| Compound | Symmetry | Case | Method | Remark | Result |
|---|---|---|---|---|---|
| orthorhombic Li2SrAsH(100) surface | Cmcm | 6.3 Å film | LDA | doubtful: it includes the strain energy of another functional's geometry | specific surface energy 0.8 J/m² |
| rhombohedral CsRbAuCl | R3m | - | r²SCAN+D3(BJ) | - | volume 41 Å3/atom |
| rhombohedral HfNb4MoN6 | R3 | - | HSE | - | electronic DOS in a window of about ±0.4 eV centered on the Fermi energy 0.131 states/eV per atom |
| Si2CN4 | Aea2 | Ni substituting for Si, 12.5% Ni | r²SCAN | - | theoretical largest spacing between adjacent energy levels near the Fermi level 3.229 eV; theoretical energy separation between the highest filled and lowest empty states 0.100 eV |
| orthorhombic InGa3P3As | Amm2 | Ga-site Sn (next to 1 As and 3 P), 1 in 12 | PBEsol+D3(BJ) | doubtful: it includes the strain energy of another functional's geometry | substitution energy E_sub 1.4 eV |
| tetragonal Tl2ZnF4(001) surface | I4/mmm | 6.9 Å film | PET-MAD-S 1.6 (machine-learned potential) | - | specific surface energy 0.1 J/m² |
| monoclinic TlInSe(100) surface | C2/m | 5.4 Å film | r²SCAN | - | avg. NN distance rNN 3.016 angstrom; film thickness measured between the outermost atomic centers 3.559 angstrom; minimum atomic pair distance r_min 2.986 angstrom |
| rhombohedral La4InGa2 | R-3m | - | PET-OMat-S (machine-learned potential) | without LO-TO splitting | maximum zone-center phonon frequency (no LO-TO splitting) 136 1/cm |
| monoclinic Ga3Al2AsP3Sb | C2 | - | evGW0@PBEsol | - | theoretical E_gap 1.5 eV |
| orthorhombic Fe2IrZn | Cmmm | neutral Ir-on-Zn antisite, 32-atom cell | BEEF-vdW | - | electronic DOS in a window of about ±0.4 eV centered on the Fermi energy 0.881 states/eV per atom; spin polarization ratio near the Fermi energy -17.38 %; net magnetic moment of the simulation cell (spin only) 40.58 Bohr magnetons; maximum site-projected spin moment 2.423 Bohr magnetons |
| monoclinic LiFeAs2O7 | C2 | As-site Si, 1 in 6 | GGA-PBEsol | - | lattice parameter a 6.655 angstrom; cell length b 8.187 angstrom; unit cell dimension c 4.743 angstrom; mean dopant–neighbour distance over the 4 closest atoms 1.641 angstrom; lattice volume change on a per-atom basis -3.169 % |
| YPdTl | P31m | Au substituting for Tl, 1 in 9 | HSE03 | - | electronic DOS in a window of about ±0.4 eV centered on the Fermi energy 0.544 states/eV per atom |
| orthorhombic TlGaS2 | I222 | - | GGA-PBEsol | - | heat of formation -0.3 eV per atom |
| tetragonal Nb5WMo4(101) surface | P4/mmm | 9.4 Å film | r²SCAN | doubtful: the cells may differ in a second way, such as a distortion that only some of them made, so their differences needn't come from the stated change | minimum atomic pair distance r_min 2.453 angstrom |
| monoclinic GaSiSn2Bi2 | Pm | - | GGA-PBEsol | - | electronic DOS in a window of about ±0.4 eV centered on the Fermi energy 0.516 states/eV per atom; GaSnBi–SiSnBi mixing energy (I4mm endmembers as reference) 8.947 meV per atom |
| BaPtSn3 | I4mm | Ga substituting for Sn (8-fold site), 1 in 15 | r²SCAN+SOC | doubtful: it includes the strain energy of another functional's geometry | substitution energy E_sub 0.1 eV |
| triclinic HgZnC4N4S4 | P1 | S-site Te, 1 in 8 | DD-RSH-CAM | - | theoretical largest spacing between adjacent energy levels near the Fermi level 4.541 eV; theoretical energy separation between the highest filled and lowest empty states 4.541 eV |
| HfNb3Mo2N6 | P3m1 | W substituting for Mo (site 2 of 2), 1 in 8 | r²SCAN | - | electronic DOS in a window of about ±0.4 eV centered on the Fermi energy 0.380 states/eV per atom |
| tetragonal CoPtNi3 | I4mm | neutral Co-on-Ni antisite (next to 4 Co and 8 Ni), 25-atom cell, from the pure elements | PET-OMat-S (machine-learned potential) | - | defect formation energy -0.1 eV |
| Ca5As4P4 | C2/m | - | HSE | - | theoretical smallest direct gap 1.753 eV; harmonic average of the effective mass of holes over crystal directions 0.597 m_e |
| tetragonal La2Y2Al3Ga | P-4m2 | - | r²SCAN | - | heat of formation -0.5 eV per atom |
| monoclinic SrAg8Ga4 | C2/m | neutral vacant Ag site (14-fold site), 26-atom cell | r²SCAN | - | average outward relaxation of the first-neighbor shell around the defect -0.021 angstrom; displacement d_max of the most displaced host atom 0.080 angstrom |
| tetragonal NbMnAu2 | P4/mmm | neutral interstitial H atom, 32-atom cell, from the pure elements | HSE | doubtful: it includes the strain energy of another functional's geometry | defect formation energy -0.1 eV |
| monoclinic Mg5YAg6 | P2/m | - | r²SCAN | - | minimum atomic pair distance r_min 2.798 angstrom |
| orthorhombic Pb2Sn2SeSTe2 | Pmm2 | - | MS2 | - | heat of formation -0.4 eV per atom |
| tetragonal Ca5AuZn4 | P4/mmm | neutral vacant Zn site (site 1 of 2), 40-atom cell | r²SCAN+SOC | - | electronic DOS in a window of about ±0.4 eV centered on the Fermi energy 0.631 states/eV per atom |
| monoclinic Sn5Ge4Si3 | Cm | - | r²SCAN+SOC | - | electronic DOS in a window of about ±0.4 eV centered on the Fermi energy 0.120 states/eV per atom |
| rhombohedral Na3YCl6 | R-3 | - | GGA-PBEsol | - | bulk modulus B0 22 GPa |
| hexagonal Au2SnBi | P-6m2 | Bi-site Pb, 1 in 8 | BEEF-vdW | doubtful: it includes the strain energy of another functional's geometry | substitution energy E_sub -0.1 eV |
| tetragonal La2Sc4Ge3O2(101) surface | I4/mmm | 12.6 Å film | GGA-PBEsol | - | work function 2.7 eV |
| rhombohedral MgCd3S2Se2(11-20) surface | R3m | 10.5 Å film | r²SCAN | - | specific surface energy 0.4 J/m² |
| CrAlF6 | R-3 | (11-20) surface, 5.0 Å film | GGA-PBEsol | - | magnetic moment per atom 0.4 μB per atom |